DFT results

RuTi₂Hf (No. 123) | DFT-r2SCAN | phonon-limited basal-plane resistivity at 300 K 26.43 uOhm cm | phonon-limited resistivity along the c axis at 300 K 42.49 uOhm cm | e-ph coupling constant 0.518 | electronic mean free path at T = 300 K 3.626 nm